| crystal | space group | case | method | result |
|---|---|---|---|---|
| LiYMgCl₆ | No. 163 | - | r²SCAN | calculated band-gap energy 5.29 eV |
| SrNi₂SnSb | No. 129 | 119Sn Mössbauer spectroscopy | r²SCAN | Sn IS vs. CaSnO₃ or SnO₂ 1.76 mm/s; Sn Mössbauer ΔEQ 1.08 mm/s; principal EFG component Vzz at the Sn site -13.1 ×10²¹ V/m²; asymmetry parameter η of the Sn EFG tensor 0.00 |
| FeNi₂Rh | No. 119 | - | r²SCAN | density of states at the Fermi level 0.77 per eV per atom |
| Ni₂RhAl₃ | No. 123 | - | r²SCAN | interband ε2 at 3 eV 8.3; interband ε2 at 5 eV 7.7 |
| silver bismuth sulphide | No. 166 | - | r2SCAN shifted to the HSE06 gap + SOC | ordinary refractive index at 589 nm 4.95; nc(589 nm) 5.29 |
| TiVP | Pnma | - | r²SCAN | elastic constant C44 140 GPa; elastic constant C55 115 GPa; elastic constant C66 157 GPa |
| TmRhSn | P-62m | - | r²SCAN | real part of the relative permittivity at 633 nm 9.4; imaginary part of the dielectric function at 633 nm 13 |
| CaMn2O4 | P21/m | - | r2SCAN+U | number of electrons in occupied 3d states per Mn atom 4.9; VBM-referenced center of mass of the occupied Mn 3d partial DOS -3.71 eV; number of electrons in occupied 2p states per O atom 5.2; VBM-referenced center of mass of the occupied O 2p partial DOS -3.41 eV |
| CaMgZn₁₁ | No. 12 | - | r²SCAN | magnitude of CQ(Mg) 2.79 MHz; highest nuclear quadrupole resonance frequency of magnesium 0.792 MHz |
| La₆Ag₃Zn | No. 11 | - | r²SCAN | atomic volume 29.6 Å³ per atom |
| ScMgIr₂Ga₂ | No. 164 | - | r²SCAN | Sc-3d N(EF) per eV per Sc atom 0.30; Ir-5d N(EF) per eV per Ir atom 0.24; Ga-4s N(EF) per eV per Ga atom 0.036; Ga-4p N(EF) per eV per Ga atom 0.15 |
| Sc₂Hf₂Co₃ | No. 166 | - | r²SCAN | heat of formation -0.19 eV atom⁻¹ |